| Compound | Case | Theory | Remark | Result |
|---|---|---|---|---|
| amorphous InGaZnO4 surface with OH at an areal density of 6.9 nm⁻² | surface Ga atom (bonded to 5 O; 4.8 Å below the adsorbate-free surface's top heavy atom) beside the adsorbed product of the step O-H* + O-Ta(NMe2)4* → (O)2Ta(NMe2)3* + HNMe2 (earlier: Ta(NMe2)5 binds at O-H and loses NMe2 as HNMe2), areal coverage of 0.86 per square nanometer | HSE06 ΔSCF on r2SCAN+rVV10 geometries | its lab check passed, but had no case like this; one small patch, and a learned potential made the glass; the surface is metastable, as it has a lower form; the product may have lower forms | Ga 2p3/2 BE shift from the substrate signal 0.05 eV |
| pristine In0.5Ga0.5As (110) facet | surface Ga atom (bonded to 3 As, and to O of the adsorbate; 0.6 Å below the adsorbate-free surface's top heavy atom) beside intact adsorbed acetylacetone (enol), areal coverage of 0.69 per square nanometer | HSE06 ΔSCF on r2SCAN+rVV10 geometries | its lab check passed, but had no case like this; the alloy is an ordered stand-in | Ga 2p3/2 BE shift from the substrate signal 0.18 eV |
| pristine GaAs (110) facet | surface Ga atom (bonded to 3 As, and to C of the adsorbate; 0.3 Å below the adsorbate-free surface's top heavy atom) beside intact adsorbed Pt(MeCp)Me3, areal coverage of 0.74 per square nanometer | PBEsol ΔSCF on r2SCAN+rVV10 geometries | its lab check passed, but had no case like this; partly dissociated, with a bond stretched by over 18% | Ga 2p3/2 BE shift from the substrate signal -0.24 eV |
| β-Si3N4(0001) with 6.0 OH and 6.0 NH per nm² | Ga atom (bonded to 3 C, and to O of the surface) of intact adsorbed GaEt3, coverage 0.67 per nm² | r2SCAN ΔSCF on r2SCAN+rVV10 geometries | not checked against measurements; the surface is metastable, as it has a lower form | ΔE_B Ga 2p3/2 relative to GaEt3 in the gas phase, Ga with 3 C neighbours -1.22 eV; initial-state part of the Ga 2p3/2 shift (relative to Ga bonded to 3 C in gaseous GaEt3) -0.33 eV; final-state (screening) part of the Ga 2p3/2 shift (relative to Ga bonded to 3 C in gaseous GaEt3) -0.89 eV |
| gaseous methylgallium (GaMe) | Ga atom (bonded to C), isolated molecule | all-electron r2SCAN ΔSCF on r2SCAN+rVV10 geometries | its lab check passed, but lacked some of these elements | Ga 2p3/2 binding energy shift relative to Ga bonded to 3 C in gas-phase trimethylgallium 1.10 eV |
| pristine GaN (10-10) facet | surface Ga atom (bonded to 3 N, and to F of the adsorbate; 0.1 Å below the adsorbate-free surface's top heavy atom; Ga-N 1.89 to 1.94 Å, Ga-adsorbate F 1.92 Å) beside intact adsorbed SiF4, areal coverage of 1.01 per square nanometer | PBEsol ΔSCF on r2SCAN+rVV10 geometries | its lab check passed, but had no case like this; partly dissociated, with a bond stretched by over 18% | Ga 2p3/2 BE shift from the substrate signal 1.05 eV |
| bare m-ZrO2(-111) surface | Ga atom (bonded to 3 C, and to O of the surface) of intact adsorbed GaEt3, areal coverage of 0.75 per square nanometer | HSE06 ΔSCF on r2SCAN+rVV10 geometries | not checked against measurements | ΔE_B Ga 2p3/2 relative to GaEt3 in the gas phase, Ga with 3 C neighbours -1.86 eV |
| (111) facet of MgO, hydroxylated to 13.1 bridging OH per nm² | Ga atom (bonded to 3 C, and to O of the surface) of intact adsorbed GaMe3, areal coverage of 1.09 per square nanometer | PBEsol ΔSCF on r2SCAN+rVV10 geometries | not checked against measurements | Ga 2p3/2 binding energy shift relative to Ga bonded to 3 C in gas-phase trimethylgallium -3.55 eV |
| p(2×2) asymmetric-dimer reconstruction of clean Ge(100) | Ga atom (bonded to 3 C, and to Ge of the surface) of intact adsorbed GaEt3, areal coverage of 0.78 per square nanometer | PBEsol ΔSCF on r2SCAN+rVV10 geometries | not checked against measurements; at best metastable, as a reacted form is lower | ΔE_B Ga 2p3/2 relative to GaEt3 in the gas phase, Ga with 3 C neighbours -2.27 eV |
| bare (010)-oriented β-Ga2O3 surface | surface Ga atom (bonded to H and 3 O; 0.2 Å below the adsorbate-free surface's top heavy atom) beside reacted SiHMe3 (split into C3H9Si (on O) and H (on Ga)), areal coverage of 0.73 per square nanometer | HSE06 ΔSCF on r2SCAN+rVV10 geometries | its lab check passed, but had no case like this; the surface is metastable, as it has a lower form; other products may be lower | Ga 2p3/2 BE shift from the substrate signal -0.51 eV |